{"formula": "HgCN2 (mercury(II) cyanamide)", "sg": "I-42d", "xc": "DFT (PBEsol)", "remark": "doubtful", "Hg-site bond length averaged over the 4 nearest neighbours [Å]": 2.356}